Relaxed structures from a DFT study of these cases:
- an O vacancy with added NH near the interface of SiO2 on the polar faces of 4H-SiC
- an O vacancy near the interface of SiO2 on the polar faces of 4H-SiC

They can include metastable forms and reference structures, such as a clean host or a free molecule. Learned potentials proposed many of the starting structures, and made any amorphous part.

A periodic cell (C91H9NO62Si120, charge -1, net moment 1 μB), relaxed in r2SCAN:
283
Lattice="11.0972 0 0 -0.4268 11.089 0 -0.8096 0.6209 25.9901" pbc="T T T"
Si 0.59 3.696 0.538
C 4.047 4.653 0.523
C 1.904 2.367 0.626
C 4.921 1.635 0.651
C 9.918 3.048 0.69
C 6.141 6.869 0.717
C 3.15 7.631 0.664
C 8.259 9.039 0.713
C 10.825 0.14 0.756
C 7.914 1.024 0.78
C 7.011 3.898 0.809
C 9.203 6.05 0.8
C 0.163 8.306 0.824
C 5.282 9.818 0.792
C 2.291 10.571 0.752
C 1.04 5.38 1.031
Si 3.599 2.914 1.229
Si 5.723 5.137 1.319
Si 2.763 5.872 1.267
Si 7.859 7.316 1.336
Si 7.008 10.323 1.299
Si 1.434 0.703 1.366
Si 6.572 2.182 1.381
Si 8.735 4.318 1.395
Si 4.859 8.092 1.35
Si 1.874 8.833 1.361
Si 9.97 9.524 1.383
Si 4.01 11.05 1.364
Si 9.617 1.404 1.482
Si -0.224 6.594 1.474
C 1.455 0.698 3.248
C 3.605 2.918 3.158
C 5.725 5.13 3.218
C 2.786 5.876 3.203
C 7.875 7.33 3.231
C 4.875 8.09 3.236
C 1.895 8.827 3.249
C 7.023 10.325 3.21
C 4.021 11.051 3.246
C 9.592 1.419 3.322
C 6.577 2.17 3.261
C 0.617 3.646 3.311
C 8.734 4.372 3.269
C -0.241 6.612 3.332
C 9.988 9.549 3.266
Si 3.167 1.204 3.849
Si 2.295 4.14 3.81
Si 6.59 8.584 3.842
Si 6.157 0.445 3.869
Si 0.211 1.97 3.889
Si 8.295 2.656 3.893
Si 5.291 3.406 3.851
Si 10.471 4.844 3.879
Si 7.444 5.605 3.858
Si 4.458 6.362 3.866
Si 1.49 7.088 3.872
Si 9.575 7.829 3.904
Si 3.598 9.324 3.874
Si 0.609 10.059 3.878
Si 8.722 10.785 3.896
C 6.589 8.582 5.747
C 6.162 0.434 5.765
C 3.177 1.192 5.763
C 0.193 1.907 5.797
C 8.294 2.651 5.78
C 5.307 3.399 5.757
C 2.352 4.146 5.754
C 10.431 4.877 5.787
C 7.441 5.614 5.758
C 4.463 6.366 5.764
C 1.49 7.092 5.771
C 9.575 7.835 5.79
C 3.604 9.321 5.773
C 0.617 10.05 5.78
C 8.718 10.778 5.784
Si 1.47 0.692 6.402
Si 9.582 1.417 6.387
Si 6.583 2.157 6.381
Si 3.605 2.915 6.392
Si 0.636 3.647 6.364
Si 8.731 4.382 6.379
Si 5.732 5.128 6.374
Si 2.763 5.857 6.392
Si -0.225 6.595 6.378
Si 7.862 7.345 6.373
Si 4.885 8.087 6.385
Si 1.901 8.816 6.396
Si 10.005 9.556 6.403
Si 7.013 10.296 6.398
Si 4.028 11.046 6.394
C 1.478 0.688 8.303
C 9.575 1.409 8.27
C 6.581 2.143 8.272
C 3.613 2.9 8.301
C 0.643 3.645 8.265
C 8.728 4.373 8.266
C 5.728 5.126 8.263
C 2.759 5.86 8.298
C -0.215 6.601 8.264
C 7.86 7.348 8.255
C 4.887 8.084 8.284
C 1.905 8.817 8.293
C 10.011 9.556 8.295
C 7.014 10.297 8.297
C 4.033 11.038 8.298
Si 9.162 6.129 8.838
Si 7.875 0.935 8.922
Si 4.882 1.669 8.946
Si 1.907 2.419 8.929
Si 10.041 3.124 8.857
Si 6.994 3.873 8.851
Si 4.032 4.624 8.927
Si 1.051 5.361 8.916
Si 6.163 6.847 8.901
Si 3.187 7.584 8.926
Si 0.197 8.319 8.911
Si 8.297 9.063 8.911
Si 5.308 9.803 8.93
Si 2.329 10.542 8.924
Si -0.664 11.286 8.916
C 10.052 3.108 10.726
C 6.986 3.86 10.707
C 9.162 6.132 10.693
C 7.88 0.936 10.841
C 1.909 2.423 10.845
C 4.04 4.622 10.84
C 1.052 5.356 10.834
C 6.167 6.843 10.803
C 3.194 7.584 10.837
C 0.194 8.31 10.808
C 8.298 9.058 10.812
C 5.311 9.799 10.84
C 2.327 10.539 10.818
C -0.666 11.289 10.815
C 4.883 1.663 10.882
Si 8.734 4.367 11.118
Si 1.474 0.689 11.424
Si 5.772 5.104 11.404
Si -0.256 6.574 11.409
Si 7.883 7.312 11.402
Si 1.898 8.814 11.432
Si 10.015 9.557 11.411
Si 9.589 1.439 11.465
Si 6.607 2.175 11.464
Si 3.603 2.912 11.508
Si 0.605 3.634 11.467
Si 2.766 5.858 11.464
Si 4.903 8.075 11.475
Si 7.024 10.292 11.451
Si 4.022 11.012 11.489
C 8.742 4.348 12.845
C 1.479 0.687 13.287
C 5.819 5.089 13.289
C -0.282 6.544 13.315
C 7.904 7.281 13.303
C 1.882 8.807 13.312
C 10.019 9.569 13.285
C 7.026 10.287 13.343
C 6.623 2.184 13.405
C 0.568 3.635 13.428
C 2.788 5.87 13.374
C 4.922 8.066 13.423
C 4.021 10.991 13.413
C 9.587 1.462 13.455
C 3.587 2.927 13.477
Si 7.64 5.448 13.817
Si 8.359 2.889 13.903
Si 10.199 4.803 13.87
Si 4.559 6.309 13.937
Si 1.423 7.082 13.911
Si 9.6 7.824 13.864
Si 0.62 10.053 13.904
Si 6.172 0.43 13.97
Si 3.166 1.155 13.982
Si 0.23 1.883 14.014
Si 5.351 3.42 13.979
Si 2.256 4.202 14.044
Si 6.666 8.535 13.98
Si 3.561 9.228 14.045
Si 8.732 10.786 13.951
C 8.722 4.419 15.17
H 1.261 7.155 15.358
O 9.545 7.952 15.498
O 6.061 0.398 15.586
O 2.961 1.03 15.618
O 5.513 3.631 15.615
O 4.803 6.177 15.57
O 6.993 8.567 15.617
O 0.673 10.214 15.554
O 8.736 10.524 15.587
O 0.436 1.664 15.681
O 2.022 4.48 15.663
O 3.339 8.96 15.67
Si 8.492 9.01 16.15
Si 1.535 0.544 16.245
H 8.702 4.459 16.256
Si 5.204 4.928 16.534
Si 6.244 0.704 17.142
H 10.416 1.717 17.102
Si 2.419 5.143 17.089
O 2.447 6.758 17.096
Si 3.094 8.248 17.12
O 7.464 1.749 17.297
O 3.9 4.596 17.432
O 4.909 1.402 17.75
O 6.302 5.287 17.662
O 8.765 8.942 17.718
O 4.558 8.158 17.792
O 1.215 11.486 17.849
O 6.119 10.368 17.865
O 10.022 1.473 17.953
O 2.111 9.099 18.085
O 1.506 4.572 18.291
Si 8.614 2.102 18.376
O 8.732 3.725 18.498
Si 5.601 9.038 18.641
O 8.967 6.439 18.668
Si 8.41 7.944 18.936
Si 1.485 10.309 18.963
Si 4.598 2.186 19.135
O 6.796 8.031 19.057
O 3.041 2.591 19.228
Si 5.922 5.013 19.256
O 5.543 3.45 19.381
Si 8.735 5.033 19.457
Si 1.924 3.684 19.592
O 0.09 9.967 19.698
O 8.158 1.393 19.761
H 4.872 5.893 19.756
O 4.866 9.542 19.974
O 0.58 2.926 20.087
O 7.273 5.195 20.134
O 2.521 10.666 20.177
O 4.989 1.149 20.301
O 9.083 8.506 20.276
O 9.86 4.801 20.588
Si 4.073 10.749 20.677
O 2.473 4.656 20.799
Si -0.992 9.616 20.852
Si -0.458 3.511 21.191
Si 8.678 1.104 21.262
O 9.236 10.905 21.305
O 9.588 2.397 21.656
O 1.01 6.636 21.755
Si 1.696 5.213 22.119
O -0.254 8.943 22.127
O 7.36 0.905 22.198
O 4.53 10.638 22.223
O 0.513 4.09 22.369
Si 0.124 7.521 22.796
O 9.86 6.68 23.125
Si 5.626 11.514 23.063
O 2.559 5.467 23.457
O 5.217 1.588 23.768
O 8.33 4.409 23.994
H 0.097 4.224 24.118
O 1.071 7.753 24.106
O 2.68 1.499 24.334
O 9.547 2.024 24.276
O 4.087 3.689 24.254
Si 9.418 5.65 24.314
O 5.06 5.993 24.318
O 3.878 8.166 24.3
O 6.664 8.229 24.32
O 2.207 10.018 24.301
O 8.697 10.367 24.343
O 6.144 10.637 24.3
O -0.046 11.382 24.315
Si 3.666 5.172 24.625
Si 4.096 2.183 24.756
N -0.298 4.809 24.841
Si 5.283 7.514 24.847
Si 2.358 8.489 24.799
Si 7.303 9.669 24.857
Si 1.456 11.3 24.898
Si 9.568 11.671 24.886
Si 8.541 3.108 24.989
O 7.254 2.094 25.35
O 8.69 6.681 25.356
H 1.264 2.765 25.553
H 6.224 4.51 25.704
H -0.668 8.857 25.72
H 4.445 10.44 25.688

A periodic cell (C91H9NO62Si120, charge -2), relaxed in r2SCAN:
283
Lattice="11.0972 0 0 -0.4268 11.089 0 -0.8096 0.6209 25.9901" pbc="T T T"
C 4.053 4.643 0.49
C 4.934 1.64 0.63
C 3.169 7.637 0.619
C 7.958 1.053 0.733
C 0.995 5.305 0.733
C 6.161 6.867 0.687
C 8.278 9.035 0.69
C 2.315 10.573 0.749
C 10.85 0.118 0.752
C 1.889 2.39 0.754
C 10.008 3.063 0.768
C 7.029 3.901 0.767
C 9.19 6.07 0.796
C 0.185 8.295 0.792
C 5.304 9.822 0.775
Si 3.631 2.902 1.233
Si 2.76 5.868 1.193
Si 6.588 2.187 1.347
Si 5.73 5.134 1.297
Si 7.859 7.325 1.343
Si 4.879 8.09 1.334
Si 1.894 8.829 1.337
Si 7.034 10.327 1.274
Si 1.454 0.673 1.383
Si 0.603 3.587 1.384
Si 8.737 4.324 1.376
Si -0.213 6.584 1.425
Si 9.984 9.505 1.373
Si 4.033 11.052 1.355
Si 9.639 1.375 1.489
C 2.758 5.841 3.131
C 6.588 2.15 3.227
C 3.615 2.897 3.161
C 5.725 5.112 3.191
C 7.876 7.316 3.224
C 4.876 8.073 3.211
C 1.904 8.801 3.224
C 7.033 10.306 3.186
C 4.034 11.038 3.232
C 1.467 0.662 3.258
C 9.598 1.39 3.323
C 0.614 3.602 3.261
C 8.734 4.354 3.251
C -0.222 6.571 3.276
C 9.998 9.523 3.253
Si 5.306 3.382 3.832
Si 2.331 4.12 3.822
Si 7.435 5.59 3.848
Si 4.449 6.34 3.819
Si 1.495 7.063 3.849
Si 6.588 8.567 3.829
Si 6.172 0.423 3.855
Si 3.179 1.173 3.854
Si 0.206 1.89 3.909
Si 8.293 2.625 3.885
Si 10.447 4.839 3.883
Si 9.582 7.799 3.876
Si 3.606 9.305 3.859
Si 0.619 10.021 3.875
Si 8.72 10.752 3.89
C 6.162 0.4 5.75
C 5.304 3.362 5.739
C 2.337 4.105 5.733
C 7.436 5.579 5.74
C 4.447 6.324 5.727
C 1.486 7.056 5.743
C 6.585 8.545 5.732
C 3.178 1.151 5.758
C 0.193 1.878 5.791
C 8.29 2.616 5.766
C 10.435 4.833 5.765
C 9.578 7.789 5.763
C 3.601 9.283 5.754
C 0.615 10.01 5.771
C 8.717 10.738 5.774
Si 1.476 0.652 6.401
Si 9.571 1.38 6.384
Si 6.581 2.123 6.376
Si 3.606 2.874 6.383
Si 0.634 3.613 6.379
Si 8.72 4.346 6.368
Si 5.725 5.095 6.359
Si 2.753 5.827 6.378
Si -0.221 6.562 6.369
Si 7.858 7.311 6.36
Si 4.879 8.05 6.369
Si 1.903 8.781 6.385
Si 10.004 9.516 6.393
Si 7.008 10.263 6.391
Si 4.031 11.006 6.386
C 5.725 5.106 8.246
C 7.861 7.326 8.242
C 1.477 0.664 8.294
C 9.573 1.388 8.262
C 6.578 2.122 8.264
C 3.611 2.882 8.289
C 0.64 3.622 8.261
C 8.727 4.352 8.251
C 2.757 5.836 8.282
C -0.217 6.578 8.25
C 4.884 8.06 8.269
C 1.905 8.79 8.282
C 10.008 9.531 8.282
C 7.012 10.273 8.288
C 4.032 11.016 8.288
Si 6.991 3.854 8.843
Si 9.16 6.107 8.835
Si 7.871 0.913 8.916
Si 4.88 1.647 8.941
Si 1.907 2.397 8.924
Si 10.034 3.106 8.856
Si 4.033 4.606 8.919
Si 1.05 5.343 8.91
Si 6.162 6.828 8.891
Si 3.187 7.561 8.917
Si 0.196 8.3 8.903
Si 8.294 9.043 8.904
Si 5.307 9.781 8.92
Si 2.329 10.519 8.917
Si -0.666 11.261 8.909
C 10.048 3.103 10.721
C 6.989 3.855 10.699
C 9.161 6.121 10.689
C 7.879 0.928 10.835
C 1.91 2.414 10.834
C 4.038 4.615 10.828
C 1.051 5.347 10.826
C 6.168 6.833 10.794
C 3.192 7.573 10.829
C 0.196 8.301 10.795
C 8.296 9.052 10.801
C 5.31 9.788 10.831
C 2.328 10.529 10.811
C -0.666 11.275 10.802
C 4.882 1.651 10.87
Si 8.732 4.359 11.127
Si 1.471 0.679 11.415
Si 5.771 5.091 11.402
Si -0.262 6.566 11.407
Si 7.885 7.303 11.399
Si 1.896 8.803 11.423
Si 10.013 9.544 11.401
Si 7.022 10.282 11.444
Si 9.594 1.431 11.458
Si 6.602 2.172 11.458
Si 3.606 2.903 11.5
Si 0.6 3.621 11.464
Si 2.764 5.846 11.457
Si 4.902 8.06 11.468
Si 4.021 11.001 11.479
C 8.735 4.335 12.856
C 1.476 0.67 13.278
C 5.812 5.075 13.286
C -0.289 6.532 13.309
C 7.898 7.269 13.3
C 1.875 8.79 13.306
C 10.014 9.559 13.278
C 7.019 10.276 13.34
C 9.584 1.451 13.439
C 6.616 2.173 13.397
C 0.563 3.622 13.421
C 2.778 5.854 13.37
C 4.915 8.05 13.419
C 4.019 10.975 13.409
C 3.578 2.915 13.47
Si 7.631 5.439 13.829
Si 9.594 7.813 13.85
Si 8.353 2.867 13.916
Si 10.198 4.793 13.878
Si 4.549 6.293 13.927
Si 1.414 7.065 13.905
Si 0.615 10.039 13.893
Si 8.727 10.781 13.936
Si 6.168 0.425 13.967
Si 3.162 1.143 13.964
Si 0.223 1.871 13.989
Si 5.343 3.407 13.96
Si 2.245 4.187 14.045
Si 6.659 8.523 13.971
Si 3.555 9.213 14.033
C 8.719 4.4 15.18
H 1.256 7.135 15.354
O 9.536 7.947 15.491
O 0.671 10.205 15.548
O 6.047 0.422 15.591
O 2.96 1.024 15.604
O 5.491 3.612 15.607
O 4.767 6.157 15.569
O 6.982 8.568 15.614
O 8.733 10.523 15.576
O 0.423 1.654 15.665
O 2.017 4.46 15.676
O 3.325 8.943 15.663
Si 8.484 9.01 16.131
Si 1.531 0.544 16.22
H 8.701 4.444 16.265
Si 5.181 4.907 16.522
Si 6.21 0.746 17.143
H 10.381 1.723 17.069
Si 2.405 5.126 17.102
O 2.437 6.744 17.118
Si 3.076 8.24 17.111
O 7.431 1.787 17.323
O 3.886 4.574 17.442
O 4.874 1.456 17.747
O 6.277 5.273 17.655
O 8.749 8.966 17.705
O 4.538 8.17 17.791
O 1.228 11.505 17.828
O 10.007 1.531 17.943
O 6.068 10.411 17.883
O 2.093 9.1 18.077
O 1.497 4.575 18.329
Si 8.599 2.153 18.377
O 8.721 3.774 18.52
Si 5.57 9.064 18.638
O 8.945 6.486 18.699
Si 8.386 7.993 18.936
Si 1.478 10.327 18.936
Si 4.554 2.211 19.146
O 6.774 8.067 19.051
Si 5.879 5.034 19.247
O 2.991 2.595 19.289
O 5.487 3.479 19.423
Si 8.698 5.079 19.48
Si 1.882 3.701 19.65
O 0.058 10.022 19.638
H 4.833 5.932 19.726
O 8.155 1.456 19.772
O 4.837 9.541 19.984
O 7.224 5.23 20.133
O 0.528 3 20.201
O 2.498 10.67 20.172
O 4.969 1.154 20.288
O 9.043 8.593 20.271
O 9.802 4.875 20.635
Si 4.053 10.759 20.677
Si 10.088 9.7 20.809
O 2.442 4.657 20.867
Si 8.66 1.172 21.276
Si -0.521 3.609 21.292
O 9.249 10.994 21.296
O 9.518 2.482 21.717
O 1.055 6.709 21.737
O -0.226 9.036 22.059
O 7.339 0.937 22.197
Si 1.659 5.261 22.157
O 4.521 10.664 22.221
O 0.412 4.234 22.486
Si 0.185 7.644 22.747
O 9.942 6.798 23.144
Si 5.616 11.531 23.072
O 2.507 5.499 23.517
O 5.203 1.583 23.806
O 1.151 7.926 24.017
O 8.781 4.464 24.053
O 4.111 3.711 24.199
O 2.615 1.597 24.347
O 9.75 2.048 24.306
O 5.07 6.011 24.28
O 3.931 8.201 24.258
O 6.67 8.264 24.261
O 2.371 10.129 24.315
O 8.701 10.396 24.313
O 6.159 10.665 24.3
O -0.006 11.263 24.319
Si 9.57 5.874 24.432
Si 3.688 5.183 24.617
Si 4.068 2.217 24.75
H 0.744 5.33 24.782
Si 5.316 7.529 24.819
Si 2.436 8.578 24.77
Si 7.317 9.682 24.838
Si 1.493 11.335 24.905
Si 9.627 11.644 24.889
Si 8.779 3.143 25.038
O 7.428 2.16 25.313
N -0.069 5.648 25.285
O 8.557 6.771 25.332
H 0.994 3.004 25.65
H 6.256 4.507 25.663
H -0.645 8.87 25.687
H 4.46 10.455 25.673

A periodic cell (C91H9NO62Si120, charge -1, net moment 1 μB), relaxed in r2SCAN:
283
Lattice="11.0972 0 0 -0.4268 11.089 0 -0.8096 0.6209 25.9901" pbc="T T T"
C 4.052 4.639 0.495
C 4.931 1.636 0.635
C 3.167 7.63 0.621
C 7.957 1.046 0.732
C 0.993 5.301 0.733
C 6.158 6.863 0.689
C 8.275 9.03 0.692
C 10.848 0.114 0.754
C 1.885 2.384 0.755
C 10.006 3.057 0.772
C 7.028 3.895 0.769
C 9.189 6.066 0.799
C 0.183 8.291 0.793
C 5.301 9.818 0.776
C 2.314 10.566 0.751
Si 3.626 2.898 1.232
Si 2.754 5.862 1.192
Si 6.59 2.18 1.345
Si 5.732 5.131 1.294
Si 7.857 7.321 1.342
Si 4.876 8.086 1.33
Si 1.892 8.823 1.336
Si 7.032 10.322 1.27
Si 1.453 0.666 1.38
Si 0.602 3.585 1.379
Si 8.736 4.32 1.379
Si -0.213 6.58 1.423
Si 9.982 9.501 1.37
Si 4.031 11.046 1.355
Si 9.634 1.371 1.488
C 2.756 5.841 3.132
C 6.589 2.149 3.229
C 3.615 2.896 3.159
C 5.726 5.11 3.191
C 7.875 7.315 3.225
C 4.876 8.071 3.211
C 1.903 8.801 3.225
C 7.033 10.306 3.186
C 4.033 11.036 3.233
C 1.466 0.662 3.258
C 9.598 1.387 3.324
C 0.614 3.6 3.261
C 8.734 4.353 3.253
C -0.222 6.569 3.277
C 9.998 9.52 3.253
Si 5.306 3.383 3.834
Si 2.333 4.12 3.82
Si 7.436 5.59 3.848
Si 4.449 6.34 3.82
Si 1.495 7.065 3.848
Si 6.589 8.568 3.828
Si 6.171 0.424 3.855
Si 3.18 1.174 3.852
Si 0.206 1.89 3.911
Si 8.294 2.627 3.884
Si 10.446 4.839 3.884
Si 9.582 7.799 3.877
Si 3.605 9.304 3.859
Si 0.618 10.021 3.874
Si 8.722 10.75 3.89
C 6.165 0.407 5.75
C 5.308 3.371 5.74
C 2.339 4.114 5.733
C 7.438 5.586 5.741
C 4.45 6.333 5.727
C 1.489 7.064 5.744
C 6.587 8.554 5.732
C 3.18 1.161 5.757
C 0.196 1.885 5.791
C 8.293 2.623 5.766
C 10.438 4.84 5.766
C 9.581 7.797 5.764
C 3.603 9.292 5.755
C 0.617 10.018 5.771
C 8.72 10.745 5.774
Si 1.478 0.659 6.4
Si 9.574 1.387 6.383
Si 6.583 2.129 6.375
Si 3.608 2.883 6.383
Si 0.636 3.619 6.378
Si 8.723 4.353 6.369
Si 5.727 5.102 6.358
Si 2.757 5.835 6.378
Si -0.219 6.569 6.369
Si 7.861 7.318 6.359
Si 4.882 8.058 6.368
Si 1.904 8.789 6.386
Si 10.007 9.522 6.394
Si 7.011 10.27 6.391
Si 4.033 11.015 6.386
C 5.726 5.108 8.245
C -0.215 6.579 8.249
C 7.861 7.328 8.239
C 1.477 0.666 8.293
C 9.574 1.389 8.26
C 6.579 2.124 8.262
C 3.611 2.883 8.287
C 0.641 3.624 8.26
C 8.728 4.354 8.251
C 2.757 5.838 8.281
C 4.885 8.061 8.267
C 1.905 8.793 8.281
C 10.009 9.532 8.282
C 7.013 10.275 8.287
C 4.033 11.018 8.287
Si 6.991 3.855 8.841
Si 9.16 6.111 8.831
Si 7.872 0.915 8.915
Si 4.88 1.649 8.94
Si 1.908 2.398 8.924
Si 10.036 3.105 8.854
Si 4.033 4.607 8.918
Si 1.05 5.344 8.91
Si 6.162 6.829 8.89
Si 3.187 7.563 8.916
Si 0.196 8.3 8.902
Si 8.295 9.043 8.904
Si 5.307 9.782 8.921
Si 2.329 10.52 8.916
Si -0.666 11.263 8.909
C 10.048 3.098 10.718
C 6.985 3.85 10.696
C 9.16 6.119 10.684
C 7.877 0.924 10.831
C 1.908 2.41 10.834
C 4.037 4.611 10.828
C 1.05 5.344 10.825
C 6.166 6.83 10.791
C 3.191 7.569 10.827
C 0.193 8.297 10.796
C 8.295 9.047 10.801
C 5.309 9.784 10.83
C 2.326 10.525 10.809
C -0.668 11.274 10.803
C 4.88 1.65 10.871
Si 8.731 4.356 11.117
Si 1.47 0.676 11.415
Si 5.77 5.091 11.398
Si -0.261 6.563 11.405
Si 7.882 7.3 11.397
Si 1.895 8.8 11.424
Si 10.012 9.543 11.402
Si 7.02 10.28 11.444
Si 9.589 1.427 11.457
Si 6.603 2.166 11.456
Si 3.602 2.901 11.502
Si 0.601 3.62 11.462
Si 2.763 5.844 11.458
Si 4.901 8.059 11.468
Si 4.02 10.999 11.481
C 8.736 4.337 12.844
C 1.475 0.674 13.276
C 5.812 5.078 13.282
C -0.288 6.533 13.309
C 7.898 7.27 13.297
C 1.875 8.793 13.303
C 10.014 9.558 13.277
C 7.019 10.278 13.338
C 9.583 1.452 13.439
C 6.617 2.174 13.394
C 0.563 3.624 13.42
C 2.779 5.856 13.369
C 4.916 8.052 13.416
C 4.018 10.978 13.408
C 3.58 2.918 13.47
Si 7.633 5.438 13.817
Si 8.353 2.874 13.902
Si 10.195 4.793 13.869
Si 4.55 6.296 13.93
Si 1.416 7.069 13.906
Si 9.594 7.814 13.856
Si 0.615 10.043 13.895
Si 8.727 10.779 13.938
Si 6.167 0.426 13.969
Si 3.162 1.145 13.967
Si 0.223 1.872 13.996
Si 5.344 3.409 13.967
Si 2.245 4.191 14.048
Si 6.659 8.525 13.972
Si 3.554 9.214 14.037
C 8.717 4.404 15.168
H 1.257 7.142 15.354
O 9.535 7.949 15.492
O 0.67 10.21 15.546
O 6.051 0.425 15.589
O 2.959 1.026 15.603
O 5.5 3.618 15.607
O 4.778 6.16 15.567
O 6.983 8.567 15.611
O 8.732 10.524 15.575
O 0.426 1.658 15.665
O 2.003 4.471 15.673
O 3.325 8.943 15.661
Si 8.484 9.012 16.137
Si 1.531 0.546 16.226
H 8.698 4.447 16.254
Si 5.182 4.91 16.527
Si 6.215 0.746 17.146
H 10.39 1.736 17.086
Si 2.4 5.129 17.104
O 2.437 6.746 17.112
Si 3.076 8.242 17.115
O 7.44 1.784 17.317
O 3.881 4.571 17.431
O 4.879 1.456 17.747
O 6.275 5.277 17.658
O 8.749 8.967 17.708
O 4.539 8.172 17.79
O 1.227 11.507 17.83
O 6.073 10.408 17.878
O 10.009 1.53 17.953
O 2.091 9.103 18.074
O 1.497 4.576 18.331
Si 8.599 2.154 18.38
O 8.72 3.776 18.514
Si 5.572 9.064 18.639
O 8.947 6.486 18.696
Si 8.387 7.992 18.939
Si 1.477 10.328 18.941
Si 4.557 2.211 19.148
O 6.774 8.065 19.051
O 2.993 2.596 19.286
Si 5.882 5.036 19.253
O 5.489 3.48 19.42
Si 8.701 5.079 19.478
O 0.057 10.021 19.64
Si 1.884 3.699 19.652
H 4.834 5.932 19.73
O 8.15 1.459 19.774
O 4.84 9.544 19.983
O 7.228 5.231 20.135
O 0.531 2.996 20.203
O 2.499 10.67 20.173
O 4.97 1.156 20.291
O 9.043 8.591 20.274
O 9.806 4.872 20.632
Si 4.053 10.76 20.676
Si 10.086 9.7 20.81
O 2.442 4.655 20.871
Si 8.659 1.172 21.276
Si -0.52 3.606 21.291
O 9.246 10.994 21.298
O 9.518 2.481 21.719
O 1.056 6.709 21.741
O -0.229 9.037 22.063
O 7.341 0.936 22.203
Si 1.656 5.259 22.157
O 4.518 10.664 22.224
O 0.41 4.234 22.488
Si 0.181 7.643 22.746
O 9.94 6.795 23.147
Si 5.616 11.528 23.07
O 2.501 5.497 23.523
O 5.208 1.578 23.815
O 1.142 7.92 24.024
O 8.772 4.461 24.06
O 4.107 3.706 24.207
O 9.753 2.045 24.309
O 5.07 6.003 24.287
O 3.928 8.19 24.26
O 6.67 8.256 24.266
O 2.372 10.122 24.321
O 8.701 10.39 24.318
O 6.157 10.66 24.303
O -0.007 11.256 24.322
O 2.616 1.591 24.354
Si 9.567 5.87 24.43
Si 3.685 5.179 24.615
Si 4.069 2.211 24.749
H 0.747 5.35 24.775
Si 5.315 7.523 24.817
Si 2.433 8.569 24.766
Si 7.315 9.678 24.835
Si 1.492 11.328 24.903
Si 9.626 11.64 24.886
Si 8.779 3.138 25.037
O 7.431 2.149 25.317
N -0.073 5.634 25.287
O 8.555 6.766 25.337
H 0.99 2.997 25.651
H 6.253 4.501 25.665
H -0.648 8.865 25.687
H 4.458 10.45 25.674
